DFT results

DFT-PBEsol gives Ru (P63/mmc) (in tension along [0001], other stresses relaxed) (remark: not checked against measurements; in r2SCAN an instability sets in before the peak) a nominal tensile strain at the stress maximum of 17.5 %.
B2GP-PLYP-D3(BJ)//ωB97X-D3(BJ) predicts that the gas-phase electron-impact dissociative ionization SiFBr + e⁻ → Br⁺ + SiF + 2e⁻ (remark: not checked against measurements) has a thermodynamic threshold (T = 0 K) of 15.54 eV.
r2SCAN + Landauer transport gives the interface of fcc Ir(111) with overlying CsCl-type RuSi(110) (from bottom to top, 13:7 cell coincidence, strain no more than 1%, close-packed rows aligned) (remark: this method missed its lab check on sharp joins of pure metals; an idealized interface) a specific resistance of 3.31 fΩ m², an electron reflection coefficient R (mean), bottom Ir side incidence of 89.0 %, a ⟨R⟩ from the top RuSi side of 47.8 % and a G/A (Landauer) of 0.2067 ×10¹⁵ S/m².
r2SCAN+rVV10 gives an inhibitor layer of C6H6 (bound by C6H6 → C6H5* + ½ H2) on clean Mo(110) (1.54 nm² supercell, coverage of 0.7 molecules/nm²) a mean C-Mo bond length to the surface of 2.37 Å, an average Bader charge on each molecule's largest adsorbed fragment of -1.17 e and a supercell dipole moment change from the uninhibited surface, positive when the positive end points to the vacuum of 0.35 e Å.